First-principles data

- InGaZnO$_{4}$ in the amorphous phase, O atom (bonded to 1 In, 1 Ga and 2 Zn; 3.44 Å from the defect) at an O vacancy (charge 0; the missing O was bonded to 3 In and 1 Ga; nearest metals In at 1.8 Å, In at 2.0 Å, In at 2.2 Å, Ga at 2.4 Å and Ga at 3.3 Å): r2SCAN meta-GGA (remark: not checked against measurements; a learned potential made the glass; with the core hole its sign may differ) initial-state O 1s core-level shift (CLS) from the mean O binding energy in the defect-free film 0.17 eV, change in the atom's initial-state O 1s binding energy on introducing the defect -0.06 eV